DFT results

formula & symmetry & case & method & result \\
\hline
hexagonal GaN & - & (B$_{\mathrm{Ga}}$–Mg$_{\mathrm{Ga}}$) defect complex & r2SCAN & lowest total energy found for defects 4.5 Å apart minus that of the nearest pair in the -1 charge state 0.10 eV \\
zinc blende GaAs & #216 & (In$_{\mathrm{Ga}}$–Zn$_{\mathrm{Ga}}$) defect complex & r2SCAN & lowest total energy found for defects 5.67 Å apart minus that of the nearest pair in the -1 charge state -0.01 eV \\
C & #227 & (Al$_{\mathrm{C}}$–S$_{\mathrm{C}}$) defect complex & r2SCAN & lowest total energy found for defects 2.52 Å apart minus that of the nearest pair in the +1 charge state 0.33 eV; lowest total energy found for defects 2.95 Å apart minus that of the nearest pair in the +1 charge state 0.82 eV; lowest total energy found for defects 3.56 Å apart minus that of the nearest pair in the +1 charge state 1.12 eV \\
wurtzite ZnO & - & (Cu$_{\mathrm{Zn}}$–Ga$_{\mathrm{Zn}}$) defect complex & r2SCAN & lowest total energy found for defects 4.56 Å apart minus that of the nearest pair in the 0 charge state 0.20 eV \\